Calculated properties

tetragonal Sc₃Pb (I4/mmm, no. 139)
functional: PBE
density of states within about 0.2 eV of the Fermi energy: 1.398 states/eV per atom
average electron speed at the Fermi level: 1.772 10⁵ m/s